Formula; Space group; System; Functional; Remark; Result
strontium magnesium zinc germanide SrMgZn2Ge2; P-3m1, trigonal; neutral Ge_i defect, 24-atom supercell; r2SCAN; -; electronic DOS in a window of about ±0.4 eV centered on the Fermi energy 0.232 states/eV per atom
Sr2K2STe2; Immm, orthorhombic; -; PET-MAD-S 1.6 (machine-learned potential); -; bulk modulus 24 GPa
Ga4NP2Sb; Pmm2, orthorhombic; neutral V_Ga defect (next to 4 P), supercell size: 32 atoms, reference: pure elements; PBEsol; -; defect formation enthalpy ΔHf 2.43 eV
ZrGeSSe3; Cmc21; -; rVV10; -; mean atomic volume 24.8 Å^3/atom
NiAl2O4; I41/amd; -; MS-B86bl; -; "electronic DOS in a window of about ±0.4 eV centered on the Fermi energy 0.427 states/eV per atom; spin polarisation near the Fermi level -100 %; largest local magnetic moment (spin contribution) 1.650 μB"
Sc4RuCo3; P4/mmm; Lu substituting for Sc (next to 8 Co), 1 in 16; PBEsol; -; ΔE_sub 0.33 eV
CoAuSn6 intermetallic; R-3, rhombohedral; (10-10) surface plane, 9.1 Å slab; HSE06; doubtful; electronic DOS in a window of about ±0.2 eV centered on the Fermi energy 0.339 states/eV per atom
SnAuScS2Se; Cmcm, orthorhombic; Cl_Se defect, 1 out of 6; r2SCAN; -; "unit-cell parameter a 3.856 Å; lattice constant b 14.32 Å; c-axis length 10.16 Å; average bond length at the dopant site (4 nearest neighbors) 2.829 Å; relative change in volume per atom -0.640 %"
Au5Ag6Zn intermetallic; Immm, orthorhombic; (001) surface plane, 18.1 Å slab; HSE06; doubtful; electronic DOS in a window of about ±0.2 eV centered on the Fermi energy 0.252 states/eV per atom
TiCo intermetallic; Pnma, orthorhombic; (100) surface plane, 13.0 Å slab; PBEsol; -; electronic DOS in a window of about ±0.2 eV centered on the Fermi energy 0.822 states/eV per atom
BaCa2Mg; -; (110) film, about 12 Å thick (on the ordered crystal's own axes), with La for the outermost Ca; MS0; -; vacuum work function 2.65 eV
Pd3AuZn4 intermetallic; P4/mmm, tetragonal; (110) surface plane, 8.2 Å slab; r2SCAN; doubtful; electronic DOS in a window of about ±0.2 eV centered on the Fermi energy 0.440 states/eV per atom
ZrPd6Au2 intermetallic; C2/m, monoclinic; neutral V_Pd defect (next to 3 Au and 9 Pd), supercell size: 36 atoms, reference: pure elements; PBEsol; -; defect formation enthalpy ΔHf 1.55 eV
CaSn2Bi2 intermetallic; Cmcm, orthorhombic; neutral V_Bi defect (next to 4 Bi, 4 Ca and 4 Sn), supercell size: 30 atoms, reference: pure elements; PBEsol; -; defect formation enthalpy ΔHf 0.89 eV
ordered In0.75Al0.25As; Cm, monoclinic; neutral In_As defect (site 4 of 8), supercell size: 48 atoms, reference: pure elements; r²SCAN+D3(BJ); doubtful: it includes the strain energy of another functional's geometry; defect formation enthalpy ΔHf 2.36 eV
ordered Y3RhAl2.5In0.5Ge2; Amm2, orthorhombic; -; r2SCAN; -; "density ρ 5.898 g cm⁻³; average nearest-neighbor distance ⟨dNN⟩ 2.748 Å; unit-cell parameter a 8.488 Å; lattice constant b 12.06 Å; c-axis length 7.041 Å; mean separation ⟨d⟩ between aluminum and its 6 closest neighbors 2.727 Å"